Calculated properties

Compound & Symmetry & Functional & Formation energy [eV per atom] \\
\hline
ordered W$_{0.75}$Mo$_{0.25}$Te$_2$ & Imm2 & rev-vdW-DF2 & -0.10 \\